Calculations on +0.45%-strained GaP with Be doping of 1×10¹⁵ cm⁻³ with effective-mass theory with HSE06 parameters yield a √⟨r²⟩ of 2.45 nm.